Simulation summary

When F/4H-SiC(112̄0) at 22.4 F per nm², starting from the bare surface (1.07 nm² surface cell) is calculated with r2SCAN+rVV10 (remark: a rebuilt layer, which a real surface needn't reach), the total number of ruptured back bonds in the cell is 18.
When initially unpassivated silicon (111), 2×2 adatom model with rest atoms, after adsorbing 7.8 chlorine atoms per nm² (1.53 nm² surface cell) is calculated with r2SCAN+rVV10 (remark: a rebuilt layer, which a real surface needn't reach), the total number of ruptured back bonds in the cell is 10.
We ran r2SCAN+rVV10 on a rearranged, otherwise bare β-Si₃N₄(0001) slab with H adatoms at an areal density of 18.7 nm⁻² (1.50 nm² surface cell) (remark: a rebuilt layer, which a real surface needn't reach) and found that its total number of ruptured back bonds in the cell is 13.
When hexagonal La₂O₃(0001) dosed from the pristine state to 0.8 adsorbed HBr per nm² (1.20 nm² surface cell) is calculated with r2SCAN+rVV10, the total number of ruptured back bonds in the cell is 0.
When HCl-loaded (4.1 per nm²) GaN(101̄0) with one OH bound to each top Ga and one H bound to each top N (0.99 nm² surface cell) is calculated with r2SCAN+rVV10 (remark: a rebuilt layer, which a real surface needn't reach), the total number of ruptured back bonds in the cell is 3.
We ran r2SCAN+rVV10 on Al(100) + 0.8 I/nm² (adsorbed on the bare surface) (1.27 nm² surface cell) and found that its total number of ruptured back bonds in the cell is 0.
We ran r2SCAN+rVV10 on Ag(111) + 1.2 Br/nm² (adsorbed on the bare surface) (0.86 nm² surface cell) and found that its total number of ruptured back bonds in the cell is 0.
We ran r2SCAN+rVV10 on Au(100) + 11.9 F/nm² (adsorbed on the bare surface) (1.34 nm² surface cell) (remark: a rebuilt layer, which a real surface needn't reach) and found that its total number of ruptured back bonds in the cell is 25.
We ran r2SCAN+rVV10 on initially bare ZrN(100), after replacing 1.2 N per nm² by 3 Cl each (0.84 nm² cell) and found that its total number of ruptured back bonds in the cell is 0.
We ran r2SCAN+rVV10 on W(110) + 7.1 Br/nm² (adsorbed on the bare surface) (0.85 nm² surface cell) and found that its total number of ruptured back bonds in the cell is 0.
When hydroxylated rutile SnO₂(110) bearing 4.7 terminal and 4.7 bridging OH nm⁻², in which Br has replaced 2.3 OH nm⁻² (1.29 nm² surface cell) is calculated with r2SCAN+rVV10 (remark: sensitive to the slab's thickness), the total number of ruptured back bonds in the cell is 0.
We ran r2SCAN+rVV10 on O-covered GaAs(110) at a coverage of 4.4 O atoms/nm², starting from the clean surface (1.35 nm² surface cell) (remark: a rebuilt layer, which a real surface needn't reach) and found that its total number of ruptured back bonds in the cell is 6.
When HCl-loaded (8.6 per nm²) AlN(101̄0) with one NH₂ bound to each top Al and one H bound to each top N (0.93 nm² surface cell) is calculated with r2SCAN+rVV10 (remark: a rebuilt layer, which a real surface needn't reach), the total number of ruptured back bonds in the cell is 6.
When SiO₂(0001) (α-quartz, 9.7 F per nm²) after adsorbing 5.6 HF per nm² (1.44 nm² surface cell) is calculated with r2SCAN+rVV10 (remark: a rebuilt layer, which a real surface needn't reach), the total number of ruptured back bonds in the cell is 4.
When Br/CoSi₂(111) (Si-Co-Si trilayer termination) at 3.6 Br nm⁻², from the clean surface (1.10 nm² surface cell) is calculated with r2SCAN+rVV10, the total number of ruptured back bonds in the cell is 0.
We ran r2SCAN+rVV10 on initially bare rutile TiO2(110), after replacing 2.6 O per nm² by S (1.15 nm² cell) (remark: sensitive to the slab's thickness) and found that its total number of ruptured back bonds in the cell is 0.
We ran r2SCAN+rVV10 on Rh(100) + 7.0 Br/nm² (adsorbed on the bare surface) (1.15 nm² surface cell) (remark: its electronic state is in doubt; r2SCAN+rVV10's magnetism here may be an artefact) and found that its total number of ruptured back bonds in the cell is 0.
We ran r2SCAN+rVV10 on Nb(110) + 26.1 F/nm² (adsorbed on the bare surface) (0.92 nm² surface cell) (remark: a rebuilt layer, which a real surface needn't reach) and found that its total number of ruptured back bonds in the cell is 11.
We ran r2SCAN+rVV10 on Al₂O₃ (amorphous, initially bare) after HBr adsorption to a surface coverage of 9.9 per square nanometer (1.11 nm² surface cell) (remark: a rebuilt layer, which a real surface needn't reach; one patch of a glass that a learned potential made) and found that its total number of ruptured back bonds in the cell is 14.